Crystal & System & Functional & Remark & Fermi-referenced Rh 3d5/2 XPS binding energy calibrated to a single measured peak [eV] & Rh 3d5/2 binding energy shift relative to the substrate peak [eV] & Initial-state part of BE(Rh 3d5/2) − BE(substrate Rh 3d5/2) [eV] & Rh 3d5/2 core-level shift from the substrate line (final-state part only) [eV] \\
\hline
adsorbate-free Rh(111) & surface Rh atom (bonded to 9 Rh, and to Ta of the adsorbate; 0.1 Å above the adsorbate-free surface's top heavy atom) beside intact adsorbed Ta(NMe2)5, adsorbed at a surface density of 1.01 × 10¹⁴ per cm² & r2SCAN ΔSCF on r2SCAN+rVV10 geometries & its lab check passed, but had no case like this; at best metastable, as a reacted form is lower & 306.84 & -0.38 & -0.58 & 0.20 \\